LaPb2NaI8 (P2/m) was studied in r²SCAN+rVV10, where its Na-site Vzz equals 0.198 ×10²¹ V/m², its asymmetry parameter η of the Na EFG tensor equals 0.01, its magnitude of CQ(Na) equals 0.499 MHz, its highest nuclear quadrupole resonance frequency of sodium equals 0.250 MHz, its Pb-site Vzz equals 6.98 ×10²¹ V/m² and its asymmetry parameter η of the Pb EFG tensor equals 0.36.
Within r²SCAN, MgPd3In3 (R-3m) is found to have a ρλ product along the least favorable axis of 10.2 ×10⁻¹⁶ Ω m².